DFT results

Hf5Bi2S13 in R-3m, no. 166 by mBJ => calculated E_g (mBJ) 1.08 eV